First-principles data

Within revPBE, hexagonal Hf3Sc (0001) [P63/mmc, No. 194] (t_film = 7.6 Å) is found to have a density of states within about 0.2 eV of the Fermi level of 1.878 states/eV per atom.
Within vdW-DF2, an isolated sheet of monoclinic Se4SnTi [P2/m, No. 10] (4-layer stack) is found to have a work function of 6.11 eV.
Within DFT-PBE, monoclinic Ba2O6SbV [Pm, No. 6] is found to have a mean distance from Ba to its 7 nearest neighbours of 2.788 Å.
A neutral In-on-Ga antisite defect in tetragonal Al3Ga2In2P7 [I-4m2, No. 119] (vs. pure elements, 28 atoms/cell) was studied in revPBE+D3(BJ) (remark: doubtful: it includes the strain energy of another functional's geometry), where its defect formation energy equals 0.41 eV.